Computed values

PBEsol predicts that (Ca, Ti)-codoped w-AlN with Ca on 12.5% and Ti on 12.5% of cation sites (fully relaxed Al36Ca6Ti6N48 supercell, one special quasi-random structure) (remark: the same calculation in r2SCAN+rVV10 missed its lab check) has an optical dielectric constant normal to the c-axis of 5.40 and an ε∞ (E ∥ c) of 5.73. r2SCAN on r2SCAN+rVV10 geometries gives one Cl2 molecule in amorphous hydrogenated carbon (a-C:H) containing 36 at.% hydrogen (C96H54 model) (min.-energy site, 1 cell, d(center–nearest atom) = 1.5 Å in pristine glass, min. contact d(Cl···H) = 2.18 Å) (remark: not checked against measurements; the glass is a bond-switching model; for the intact gas, which may also react with the glass) a dissolution energy (referenced to the free gas, negative if favorable) of 2.03 eV. PBEsol predicts that Rh solute substituting for Mo at the edge dislocation with Burgers vector 1/2⟨111⟩ in Mo (Im-3m, No. 229) (b = 1/2⟨111⟩, line direction ⟨112⟩, slip plane (110), defect spacing of 7.7 Å along the line) has a Rh nearest-neighbour distance at the dislocation core of 2.48 angstrom, a Löwdin charge on Rh at the dislocation core of 0.17 e, a distance of the lowest-energy site from the dislocation core centre of 0.8 angstrom and an excess Voronoi volume of its most stable site in the clean dislocation core of -3.3 %. transition-state theory on r2SCAN-D4//PBE0-D3(BJ) gives the gas-phase reaction P(OMe)3 + NH3 → P(NH2)(OMe)2 + MeOH (remark: not checked against measurements; the barrier from the reactants' complex may be much higher) a log10 of the pseudo-first-order rate constant in s⁻¹ at 100 Pa of co-reactant and 200 °C of -18.1, a log10 of the pseudo-first-order rate constant in s⁻¹ at 100 Pa of co-reactant and 300 °C of -14.6 and a log10 of the pseudo-first-order rate constant in s⁻¹ at 100 Pa of co-reactant and 400 °C of -12.1. r2SCAN+rVV10 gives the etch reaction Ru(s) + 2 Hhfac(g) → Ru(hfac)2(g) + H2(g) of Ru(s) (P63/mmc) a net reaction energy per atom removed of 2.02 eV. PBEsol gives the band of the symmetric Al-O stretch of O bonded to two Al and Hf (mixed with the Hf-O stretch of O bonded to two Al and Hf; skeletal bend at Al bonded to six O; one mode per cell) at the reacting site after the step O-H* + Hf(OMe)4 → O-Hf(OMe)3* + MeOH on α-Al2O3(0001) (hydroxylated, bridging OH: 15.3 nm⁻²) (1.4 nm² surface cell) (remark: such values missed their lab check in r2SCAN+rVV10; the product may have lower forms; less sure, as it couples to atoms that were held) a ν̃_harm of 753 1/cm. optB88-vdW//rev-vdW-DF2 gives CH3CHCH* → CH3CCH* + H* on Al/Co-terminated CoAl(110) (remark: the same calculation in rev-vdW-DF2 missed its lab check) a forward activation barrier from the adsorbed reactant of 0.58 eV. transition-state theory on rev-vdW-DF2//r2SCAN+rVV10 gives bis(ethylcyclopentadienyl)ruthenium adsorbed on a full inhibitor layer of acetic acid (bound by AcOH + OH* → C2H3O2* + H2O; 4.1 per nm²) on amorphous TiO2 with 4.1 OH/nm² (1.46 nm² supercell, gas pressure 10 Pa) (remark: not checked against measurements; one patch of a glass that a learned potential made; with estimated vibrations) a log₁₀ of the equilibrium fractional surface coverage of the undissociated molecule at 250 °C, reactions excluded of -6.6. HSE06 gives interstitial O in amorphous Ga-Zn oxide (Ga:Zn = 2:1) (at a site where it rests at charge 0 as a peroxide ion, with O bonded to Ga at 1.86 Å, Ga at 1.92 Å, and O bonded to Ga at 2.04 Å, Zn at 2.11 Å, Fermi level at the conduction band minimum, against ½O2) (remark: a learned potential made the glass; not checked against measurements, and a related check on crystals missed; one site in one model) a defect formation energy, q = 0 of 1.17 eV and a defect formation energy, q = -2 of -2.41 eV. r2SCAN on HSE06 geometries predicts that Y on Si's site in beta-Si3N4 (P63/m) (charge 0, spin 1/2, about Cs symmetry, nucleus: Si with 4 N at 1.71 to 1.75 Å, 1.73 Å from the atom with the most spin) (remark: the isotropic part lacks core polarization) has a ²⁹Si isotropic hyperfine coupling constant of 24.9 MHz and an anisotropic ²⁹Si hyperfine constant b (A∥ = a + 2b) of -0.16 MHz. ωB97M-V//ωB97X-D3(BJ) predicts that gaseous Co(O)H2⁺ (rearranged, cation of: dihydridooxocobalt) has a ground-state 2S + 1 value of 3. r2SCAN gives a Zn atom (bonded to 4 O at 1.93 to 2.04 Å) in amorphous InGaZnO4 cooled from the melt at 270 K/ps (quenched sample no. 5, free of defects) (remark: such values missed their lab check; a learned potential made the glass) a zinc-67 quadrupolar coupling C_Q of 16.0 MHz and a ηQ of 0.84. LC-ωPBE-D3(BJ)/SMD//B3LYP-D4 gives the formation of SiH3(OH) and SiF2Cl(OH) from HCl and SiF2(OH)(OSiH3) in aqueous solution (in pure water, 1 M undissociated molecules, continuum solvation only) (remark: checked against only a few measurements) a reaction Gibbs energy ΔrG at 25 °C of 26.5 kJ mol⁻¹. ωB97M-V//ωB97X-D3(BJ) gives the gas-phase dissociation Zr(MeCp)Me⁺ → ZrMe⁺ + MeCp (remark: not checked against measurements) a fragmentation energy at 0 K of 5.03 eV. r2SCAN on r2SCAN+rVV10 geometries predicts that a Ga atom (bonded to 2 C and Cl) of gaseous chlorodimethylgallium (GaMe2Cl) (isolated-molecule calculation) has an atoms-in-molecules (AIM) charge on Ga in the ground state of 1.32 e and a Ga Bader charge (core-hole state, incl. hole charge) of 1.60 e. r2SCAN predicts that an In atom (neighbours O at 2.05, 2.14, 2.39 and 2.49 Å; nearest metal Ga at 3.24 Å; 2.65 Å from the defect) with the most spin in its sphere at an O vacancy holding one H (charge 0; as H on metal; the missing O was bonded to 2 In and 1 Ga; nearest metals Ga at 1.8 Å, In at 2.3 Å, In at 2.6 Å, In at 3.7 Å and In at 3.7 Å) in amorphous indium-gallium oxide (1:1 In:Ga) (remark: not checked against measurements; a learned potential made the glass; it may ionize in a larger cell; this method's Ga and In couplings were 30 to 70% too small in two measured radicals; the isotropic part lacks core polarization; this form is never the stable one in HSE06) has an a_iso(¹¹⁵In) of 7311 MHz, a principal hyperfine parameter Aii of ¹¹⁵In (smallest in magnitude) of 7249 MHz, an intermediate-magnitude principal value of the ¹¹⁵In hyperfine tensor of 7251 MHz and a principal ¹¹⁵In hyperfine coupling constant of greatest magnitude of 7432 MHz. transition-state theory on r2SCAN+rVV10 predicts that the reaction Ru(tmm)(CO)3 → Ru(tmm)(CO)2* + CO (Ru(tmm)(CO)3 = tricarbonyl(trimethylenemethane)ruthenium) on OH-covered wurtzite CoO(0001) (5.7 bridging OH/nm²) as a model for the native oxide on Co (1.40 nm² supercell, gas pressure 10 Pa) (remark: this method missed its lab check on sticking probabilities; a lower path may exist) has a log10 of the pre-exponential factor for the reaction from the adsorbed state in s⁻¹ at 250 °C of 12.6 and a decadic logarithm of the rate coefficient in s⁻¹ for reaction out of the adsorbed state at 250 °C of -0.4. optB88-vdW//r2SCAN+rVV10 gives the reaction O-H* + HfCp2Me2 → O-Hf(C5H5)Me2* + CpH (HfCp2Me2 = bis(cyclopentadienyl)dimethylhafnium) on amorphous WO3 with 4.1 OH per nm² (a model of tungsten's native oxide) (1.46 nm² cell) (remark: not checked against measurements; one patch of a glass that a learned potential made) a reaction energy between isolated reactants and isolated products of -0.92 eV. B3LYP-D4/C-PCM with no outer waters predicts that the [MoCl(H2O)5]²⁺ complex in water (oct., spin mult. 4) has a r(Mo–Cl) of 2.390 angstrom, a shortest Mo–O(water) distance of 2.149 angstrom and a greatest molybdenum–oxygen bond length to an aqua ligand of 2.174 angstrom. HSE06-D3//r2SCAN+rVV10 predicts that ClF3 adsorbed on the clean p(2×2) Si0.5Ge0.5(100) surface with buckled dimers (coverage 0.82 per nm², reacted: split into Cl (on Ge) and 3 × F (on Si), 3 Cl-F bonds opened) (remark: the same calculation in r2SCAN+rVV10 missed its lab check; one random arrangement of the alloy) has a reactive adsorption energy from the gas (negative if exothermic) of -13.78 eV. harmonic transition-state theory on r2SCAN+rVV10//rev-vdW-DF2 gives the reaction NHNH* → NHN* + H* on Rh(111) (remark: the same calculation in rev-vdW-DF2 missed its lab check on barriers; the slab's lower magnetic state isn't used) a log10(kf/s⁻¹) at 200 °C of 5.5, a log10(kf/s⁻¹) at 300 °C of 6.9, a log10(kf/s⁻¹) at 400 °C of 7.8, a log₁₀(k_−1/s⁻¹), reverse step, per site with θ = 1 for each reacting adsorbate, T = 300 °C of 3.8 and a reactive sticking coefficient at 300 °C (log10) of 0.0. r2SCAN+rVV10//rev-vdW-DF2 gives cyclo[CH(SiCl3)CHCHCHCH]* → (Cp)* + SiCl3* on RhSi(011) (Si termination, structure type MnP, b < a < c) (remark: not checked against measurements) an energy of reaction with all species adsorbed separately of -0.27 eV. r2SCAN predicts that InAs (F-43m) with Te on 1.56% of the As sites (2.8×10²⁰ cm⁻³) (periodic array of neutral dopants, at the undoped r2SCAN+rVV10 lattice) (remark: the same calculation in HSE06 missed its lab check) has a spin–orbit coupling (SOC) correction to the optical mass for rigid-band filling of the pure host to the same electron density of 0.0 %. transition-state theory on rev-vdW-DF2 predicts that an isolated H adatom on clean β-Mo2N(001) (remark: the same calculation in r2SCAN+rVV10 missed its lab check on barriers) has a rate constant k_hop(25 °C) per path, easiest direction of 4.9e+07 s⁻¹, a rate constant k_hop(100 °C) per path, easiest direction of 6.5e+08 s⁻¹, a rate constant k_hop(250 °C) per path, easiest direction of 1.3e+10 s⁻¹ and a rate constant k_hop(400 °C) per path, easiest direction of 6.5e+10 s⁻¹. r2SCAN+rVV10 gives α-cristobalite SiO2(101) with 4.9 × 10^14 cm⁻² single silanols, after adsorbing 4.9 × 10^14 cm⁻² HF (1.63 nm² supercell) a shift of the vacuum level from the unmodified surface, relative to the potential deep in the slab of 1.01 eV. HSE06-D3(BJ)//r2SCAN+rVV10 predicts that the reaction SiH3CH3(g) → SiH2CH3* + H* (dissociative adsorption) at two top atoms that surface each other across a trough (bare Si and bare Si) on H/Si(110) surface, H-covered everywhere but the reaction site (1.25 nm² supercell) (remark: r2SCAN+rVV10 missed its lab check on barriers) has a forward reaction barrier from the adsorbed state of 0.06 eV, an energy of the transition state above the separated reactants of -0.34 eV, an activation energy of the reverse reaction of 2.23 eV and a maximum uphill energy along the reaction pathway, from any state to any later one of 0.06 eV. r2SCAN+rVV10 gives a single nickel adatom on a bare MgO(100) surface (no reaction with the surface) (remark: this method missed its lab check) a single-atom adsorption strength relative to the gas-phase atom (higher = more strongly bound) of 1.53 eV. r2SCAN+rVV10 gives the reaction Hacac → acac* + H* (by O-H scission; Hacac = acetylacetone (enol)) on amorphous HfO2 with 6.7 OH per nm² (1.19 nm² cell) (remark: one patch of a glass that a learned potential made) a length of the new H-O bond in the product of 1.01 angstrom and a length of the new O-Hf bond in the product of 2.20 angstrom. r2SCAN-D4//ωB97X-D3(BJ) predicts that vapor-phase TiCl4(NH3) splitting into neutral TiCl4 and NH3 fragments (remark: not checked against measurements) has a bond cleavage energy at 0 K of 0.65 eV. ωB97M-V/SMD//B3LYP-D4 with 12 explicit outer waters and a learned potential's vibrations gives the aqueous conversion of [Al(OH)3(H2O)2] (trigonal bipyramidal, singlet) to [Al(OH)3(H2O)] (tetrahedral, singlet) (water gained or lost referenced to the liquid) (remark: not checked against measurements; unsure by about 10 kJ/mol) a ΔG°(25 °C) of 6.0 kJ mol⁻¹. HSE06 predicts that a substitutional ruthenium impurity at the tungsten site in 2H-WSe2 (P63/mmc, No. 194) has an upper limit of the stable charge-state range of 1 e. LAK on r2SCAN geometries predicts that an O atom (of a hydroxyl; neighbours In at 2.24 Å (which has 5 O), In at 2.26 Å (6 O), In at 2.32 Å (6 O); H at 0.984 Å; 0.98 Å from the defect) at interstitial H (charge -1; as a hydroxyl; nearest metals In at 2.3 Å, Zn at 2.5 Å, In at 2.6 Å, Zn at 2.8 Å and In at 2.9 Å) in amorphous oxide with a metal composition of In:Ga:Zn = 4:2:3 (remark: such values missed their lab check; a learned potential made the glass; metals trap two of the electrons, and in HSE06 such forms are almost never as stable as charge +1; includes a lasting rearrangement of the glass) has a ¹⁷O quadrupole coupling constant (C_Q) of -5.54 MHz and a ηQ of 0.26.